Computed values

CsAgSe in I4/m was studied in HSE06 hybrid DFT, where its formation energy equals -0.80 eV/atom.

cubic Cs2F6NaPb in Fm-3m was studied in r2SCAN meta-GGA, where its formation energy equals -2.73 eV/atom.

Within r2SCAN meta-GGA, orthorhombic Hf5Ni4Os6Ti5 in Pmm2 is found to have a formation energy of -0.64 eV/atom.

matlockite-type barium fluoroiodide was studied in r2SCAN+rVV10, where its formation energy equals -3.24 eV/atom.

Ca4Bi2O7 in P2 was studied in r2SCAN meta-GGA, where its formation energy equals -2.40 eV/atom.

tetragonal aluminium fluoride in P42/mnm was studied in r2SCAN meta-GGA, where its formation energy equals -3.82 eV/atom. Experiment gives AlF3 (R-3c) a formation enthalpy of -356.3 kcal/mol (298 K).

orthorhombic As2Cs2Pt in Cmcm was studied in r2SCAN meta-GGA, where its formation energy equals -0.65 eV/atom.

hexagonal CuMo3Se3 in P63/m was studied in r2SCAN meta-GGA, where its formation energy equals -0.38 eV/atom.

Ca2Be2ZrN4 in P21/c was studied in r2SCAN meta-GGA, where its formation energy equals -1.44 eV/atom.

orthorhombic rubidium lead bromide in Pnma was studied in DFT (PBE), where its formation energy equals -1.29 eV/atom.

Within r2SCAN meta-GGA, cubic H6LaLiRb2 in Fm-3m (ISPIN = 1) is found to have a formation energy of -0.28 eV/atom.

orthorhombic NiSiU in Pnma was studied in r2SCAN meta-GGA, where its formation energy equals -0.55 eV/atom.